compound  space group  method  remark  result
TaGeW2Si2  #38  r2SCAN meta-GGA  -  mean atomic volume 15.0 Å3/atom
Zn3STe2  #1  DFT (PBEsol)  -  mean atomic volume 22.4 Å3/atom
Ca2Sr2SiGe  P-4m2  HSE12s  doubtful  conduction-band effective mass 0.46 m0
MgCdGe2As4  #1  HSE06 hybrid DFT  -  mean atomic volume 25.0 Å3/atom